DFT results

According to r2SCAN, an N dangling bond (backed by two Si) with added H near the interface of Si3N4 on the polar faces of Al0.25Ga0.75N (2.6 Å into the amorphous Si3N4 from interface 2, the N face, (000-1), of Al0.25Ga0.75N against Si3N4) (remark: one site in one model; a lower structure may be missing; not checked against measurements) has an E_b,H (positive if bound) w.r.t. interstitial H 5.7 Å into amorphous Si3N4 at E_F = Al0.25Ga0.75N mid-gap of 1.52 eV.